{"formula": "TaP", "sg": "I41md", "case": "free-standing (112) slab, 3.04 nm thick,, thickness: 28 atomic layers, surfaces: nonequivalent, top termination: Ta", "xc": "RPBE on rescaled r2SCAN geometries", "remark": "this method missed its lab check on elements' work functions", "WF (avg. of top and bottom faces) [eV]": 3.99}
{"formula": "wurtzite AlN", "case": "Y substituting for Al adjacent to O substituting for N (Y(Al)–O(N)), charge +1, atom: N with 3 Al at 1.87 to 1.88 Å and 1 Y at 2.19 Å, 2.2 Å from the defect", "xc": "HSE06 ΔSCF on r2SCAN geometries", "remark": "such values missed their lab check", "ΔBE(N 1s) vs. defect-free bulk [eV]": 0.08}
{"formula": "the gas-phase dissociative ionization e⁻ + Co(NMe2) → Co + NMe2⁺ (rearranged) + 2 e⁻", "xc": "r2SCAN-D4//ωB97X-D3(BJ)", "remark": "not checked against measurements; a ground state's spin is unsure", "thermochemical reaction threshold ΔE(0 K) [eV]": 8.27}
{"formula": "O/Ru(0001) at θ = 1/4 ML, hcp hollow sites, (2×2)", "case": "band of the C-C stretch of CH bonded to two C and Ru (mixed with the bend of CH bonded to two C and two Ru; bend of CH bonded to two C and Ru; the 2nd highest in wavenumber of 3 such; one mode per cell) at the reacting site after the step RuCp2 → C10H9Ru* + H* (RuCp2 dissociates at a C-H bond of a ring), 1.0 nm² per periodic cell", "xc": "rev-vdW-DF2", "remark": "not checked against measurements; the product may have lower forms", "infrared intensity per cell for polarization perpendicular to the surface [km/mol]": 0.0}
{"formula": "unsupported (111) nanosheet comprising 5 cationic layers of orthorhombic Pbcn-ZrO2", "case": "top and bottom surfaces each with 1 HF added per 48 Å², Miller indices of the 5.0 × 5.6 × 5.2 Å cell", "xc": "r2SCAN on r2SCAN+rVV10 geometries", "remark": "not checked against measurements; the Pbcn crystal isn't quite a minimum; it may have no barrier to the lower form; sensitive to the arrangement of H; only metastable", "abs. face-to-face vacuum-level offset [eV]": 0.55}
{"formula": "4H-SiC", "sg": "P63mc", "case": "Ga substituting for Si adjacent to B substituting for C (Ga(Si)–B(C)), 4H polytype, charge -1, spin 1/2, on the hexagonal site of Si and the quasi-cubic site of C, about Cs symmetry, nucleus: C with 3 Si at 1.85 Å and 1 Ga at 1.98 Å, 3.31 Å from the atom with the most spin", "xc": "HSE", "A(¹³C) principal value (smallest in magnitude) [MHz]": 3.17, "intermediate-magnitude principal value of the ¹³C hyperfine tensor [MHz]": 3.56, "¹³C hyperfine tensor eigenvalue with the largest absolute value [MHz]": 15.2, "core contribution to A_iso(¹³C) [MHz]": -3.86}
{"formula": "amorphous In-Zn mixed oxide with a molar In-to-Zn ratio of 5:1", "case": "In atom (with a share of the trapped electrons; neighbours O at 2.09, 2.14, 2.16 and 2.33 Å; nearest metal In at 2.95 Å; 2.38 Å from the defect) at an O vacancy holding one H (charge -1; as H on metal; the missing O was bonded to 3 In; nearest metals In at 1.8 Å, In at 2.1 Å, In at 2.4 Å, In at 3.4 Å and In at 3.6 Å)", "xc": "LAK ΔSCF on r2SCAN geometries", "remark": "not checked against measurements; a learned potential made the glass; it may ionize in a larger cell; metals trap two of the electrons, and in HSE06 such forms are almost never as stable as charge +1; without the cell's charged background, about 0.2 eV higher per unit of positive charge", "In 3d XPS binding energy shift vs. the mean over In atoms in the defect-free film [eV]": -0.09}
{"formula": "bare W(110)", "case": "reaction W(CO)5* → W(CO)4* + CO* (further dissociation; following W(CO)6 → W(CO)5* + CO*; the grafted W is bonded to four W of the surface), 1.13 nm² cell", "xc": "transition-state theory on rev-vdW-DF2//r2SCAN+rVV10", "remark": "not checked against measurements", "log₁₀ of the first-order rate constant for crossing the barrier from the start of the path, in s⁻¹, at 100 °C": 9.3, "log₁₀ of the first-order rate constant for crossing the barrier from the start of the path, in s⁻¹, at 200 °C": 10.1, "log₁₀ of the first-order rate constant for crossing the barrier from the start of the path, in s⁻¹, at 300 °C": 10.6, "log₁₀ of the first-order rate constant for crossing the barrier from the start of the path, in s⁻¹, at 400 °C": 10.9}
{"formula": "the reaction IrCl(CO)3* → IrCl(CO)2* + CO* on Al/Ir-terminated IrAl(110) precovered with 2.0 CH3CH(CH2)CH3 per nm²", "case": "1.02 nm² cell", "xc": "rev-vdW-DF2", "remark": "this method missed its lab check on clean surfaces' barriers; further bonds break past the saddle", "E_TS − E(gas-phase reactant) [eV]": -3.15}
{"formula": "beta-Ga2O3", "case": "Se substituting for O (Se(O)), charge +1, spin 1/2, on the O site with 3 Ga at a mean 1.91 Å, about C1 symmetry, nucleus: O with 3 Ga at 1.88 to 2.03 Å, 2.56 Å from the atom with the most spin", "xc": "DD-PBE0 on HSE06 geometries", "remark": "this charge is never the stable one", "isotropic ¹⁷O HFCC [MHz]": -80.4, "anisotropic ¹⁷O hyperfine coupling constant b (A∥ = a + 2b) [MHz]": -35.2, "¹⁷O quadrupole coupling constant [MHz]": 3.94, "net spin within the atom's Voronoi cell [electrons]": 0.214}
{"formula": "amorphous In-Zn mixed oxide with a molar In-to-Zn ratio of 1:2", "case": "In atom (bonded to 5 O; 2.78 Å from the defect) at interstitial H (charge -1; as H on metal; nearest metals Zn at 1.6 Å, Zn at 1.7 Å, In at 2.8 Å, Zn at 2.8 Å and Zn at 3.3 Å)", "xc": "HSE06 on r2SCAN geometries", "remark": "such values missed their lab check, which had only other elements; a learned potential made the glass; usually not the lowest form at this charge", "¹¹⁵In quadrupolar coupling constant C_Q [MHz]": 284}
{"formula": "amorphous In2O3", "case": "O atom (bonded to 4 In; 3.13 Å from the defect) at an O vacancy holding one H (charge +1; as H on metal; the missing O was bonded to 4 In; nearest metals In at 2.0 Å, In at 2.3 Å, In at 2.4 Å, In at 2.8 Å and In at 4.0 Å)", "xc": "r²SCAN", "remark": "not checked against measurements; a learned potential made the glass; without the cell's charged background, about 0.2 eV higher per unit of positive charge; with the core hole its sign may differ", "ΔE_B(O 1s, initial state) with respect to the pristine-film O average [eV]": -0.10, "defect-induced initial-state shift in the O 1s binding energy of the same atom [eV]": 0.23}
{"formula": "In-Ga-Zn oxide (amorphous, 3:1:1 metal atomic ratio)", "case": "H atom (of a hydroxyl; nearest O at 1.023 and 1.45 Å; its O has Ga at 1.88 Å (which has 4 O), Zn at 2.15 Å (5 O), In at 2.32 Å (6 O)) at interstitial H (charge +1; as a hydroxyl; nearest metals In at 2.5 Å, Ga at 2.6 Å, Zn at 2.6 Å, In at 2.6 Å and In at 2.7 Å)", "xc": "r²SCAN", "remark": "such values missed their lab check, which had only other elements; a learned potential made the glass", "²H quadrupole coupling C_Q (eQV_zz/h) [MHz]": 0.141, "EFG asymmetry parameter η": 0.04}
{"formula": "tetragonal P42/nmc Hf0.5Zr0.5O2 with Mg substituting 6.25% of the cation sites and charge-compensating vacancies on 3.12% of the O sites", "case": "in-plane lattice fixed to the polar phase's (111) plane at 0% biaxial strain, most stable orientation of this phase, one Hf15Zr15Mg2O62 special quasirandom structure", "xc": "LDA", "remark": "the same calculation in r2SCAN+rVV10 missed its lab check; the tetragonal cell is distorted, and is tetragonal only on average", "energy difference from the polar Pca2_1 film, E − E_film(Pca2_1) [meV per formula unit]": -10.2}
{"formula": "monoclinic HfO2", "case": "Nb substituting for Hf (Nb(Hf)), ground-state structure at each charge state q", "xc": "DD-r2SCAN", "remark": "the supercell may bias an open shell's anisotropy; not checked against measurements", "slope of the defect formation energy versus biaxial strain in the (001) plane (tensile positive) for charge state 0 [meV/%]": 38, "∂E_form/∂ε for [100] uniaxial loading with free lateral relaxation, tensile strain positive, charge 0 [meV/%]": 6}
{"formula": "Al2O3/Al0.25Ga0.75N(0001) with N_O near the interface", "case": "1.0 Å into amorphous Al2O3 from interface 1, Ga face (0001) of Al0.25Ga0.75N against Al2O3, site bonded to 2 Al + 1 Ga", "xc": "HSE", "remark": "one site in one model; includes a wider rearrangement of the stack; not converged with the cell's size; this method missed its lab check", "effective correlation energy U_eff at charge state +1 [eV]": -0.60}